Simulation summary

ordered In0.25Ga0.75N (space group P63mc) / PBEsol, with HSE06's band energies / weighted electron mobility, the mobility times the density-of-states mass to the power 3/2 130 cm²/(V s) / electron mobility along c, where the crystal is tetragonal, trigonal or hexagonal 1700 cm²/(V s)
CuCdZnAlTe4 (space group I-4) / PBEsol, with HSE06's band energies / weighted electron mobility, the mobility times the density-of-states mass to the power 3/2 63 cm²/(V s) / electron mobility along c, where the crystal is tetragonal, trigonal or hexagonal 1300 cm²/(V s)
1T-stannic selenide (space group P-3m1) / PBEsol, with HSE06's band energies / weighted electron mobility, the mobility times the density-of-states mass to the power 3/2 130 cm²/(V s) / electron mobility along c, where the crystal is tetragonal, trigonal or hexagonal 72 cm²/(V s)
GaInO3 II / PBEsol, with HSE06's band energies / weighted electron mobility, the mobility times the density-of-states mass to the power 3/2 42 cm²/(V s) / electron mobility along c 310 cm²/(V s)
Cu2BaSe2 (space group I4/mmm) / PBEsol, with HSE06's band energies / weighted electron mobility, the mobility times the density-of-states mass to the power 3/2 39 cm²/(V s) / electron mobility along c, where the crystal is tetragonal, trigonal or hexagonal 14 cm²/(V s)
SnIn2ZnP4 (space group I-42m) / PBEsol, with HSE06's band energies / weighted electron mobility, the mobility times the density-of-states mass to the power 3/2 140 cm²/(V s) / electron mobility along c, where the crystal is tetragonal, trigonal or hexagonal 4300 cm²/(V s)
wurtzite carborundum / PBEsol, with HSE06's band energies / weighted electron mobility, the mobility times the density-of-states mass to the power 3/2 710 cm²/(V s) / electron mobility along c 2300 cm²/(V s)